We ran rev-vdW-DF2 on the iron niobium sulfide FeNbS4 (space group P2/m, monoclinic) (at a pressure of 3 GPa) and found that its mean density of states in a window of roughly ±0.2 eV centred on E_F is 0.608 states/eV per atom, its spin polarization around the Fermi energy is -27.02 % and its largest atomic spin magnetic moment is 0.737 μB.
When the zirconium tantalum tungsten nitride ZrTaWN3 (space group P3m1, trigonal) (at a pressure of 5 GPa) is calculated with LAK, the mean density of states in a window of roughly ±0.2 eV centred on E_F is 0.419 states/eV per atom.
We ran DFT (PBE) on the titanium niobium nitride Ti2NbN3 (space group I4/mmm, tetragonal) and found that its mean density of states in a window of roughly ±0.2 eV centred on E_F is 0.452 states/eV per atom.
We ran DFT (r2SCAN) on RhCo4Ag intermetallic (space group P-6, hexagonal) and found that its mean density of states in a window of roughly ±0.2 eV centred on E_F is 0.731 states/eV per atom, its spin polarization around the Fermi energy is -60.60 % and its largest atomic spin magnetic moment is 2.042 μB.